{"formula": "initially bare α-Al2O3(0001), then modified (O replaced by 2 F: 5.1 per nm²)", "case": "recoil ejection of AlF from the surface, kick along the outward normal to the group AlF as a whole with ligands that it shared with its neighbours, which has 2 Al-O, 2 Al-F and 1 F-Al bonds to the surface and whose Al lies 1.70 Å below the highest atom, 1.37 nm² cell at 0 K, one trajectory after a recoil of 16.07 eV, the departing fragment being the kicked atoms with any ligands that hung on them, less any that have broken away", "xc": "r2SCAN molecular dynamics", "Δz(t = 76.22 fs) of the outgoing fragment [angstrom]": 3.51, "Δz(t = 92.31 fs) of the outgoing fragment [angstrom]": 4.02, "Δz(t = 114.27 fs) of the outgoing fragment [angstrom]": 4.53, "Δz(t = 153.56 fs) of the outgoing fragment [angstrom]": 5.00}
{"formula": "amorphous HfO₂ with 6.7 OH per nm², then with OH replaced by Cl at 3.3 per nm²", "case": "recoil ejection of Hf from the surface, kick along the outward normal to the Hf atom, which has 5 Hf-O and 2 Hf-Cl bonds to the surface and lies 3.39 Å below the highest atom, 1.19 nm² cell at 0 K, one trajectory after a recoil of 15.57 eV, the departing fragment being the kicked atoms with any ligands that hung on them, less any that have broken away", "xc": "r2SCAN molecular dynamics", "remark": "may be off, as the trajectory didn't conserve energy well; a learned potential made the glass", "Δz(t = 166.49 fs) of the outgoing fragment [angstrom]": 3.51, "Δz(t = 210.94 fs) of the outgoing fragment [angstrom]": 4.00, "Δz(t = 257.84 fs) of the outgoing fragment [angstrom]": 4.51, "Δz(t = 309.67 fs) of the outgoing fragment [angstrom]": 5.01, "Δz(t = 404.06 fs) of the outgoing fragment [angstrom]": 5.50, "Δz(t = 458.55 fs) of the outgoing fragment [angstrom]": 6.00}